Calculated properties

formula	space group	system	functional	result
TiCl3	C2/c	at 300 K	r2SCAN+U+rVV10	frequency at which the normalised accumulated lattice thermal conductivity for 100 nm crystallites reaches 50% 57 cm^-1; frequency at which the normalised accumulated lattice thermal conductivity for 100 nm crystallites reaches 90% 143 cm^-1
Ba2O2F2	No. 12	-	r²SCAN	electron polaron coupling constant α 5.35; binding energy of the electron polaron 245 meV; hole Fröhlich coupling constant 13.0; average LO phonon energy 42 meV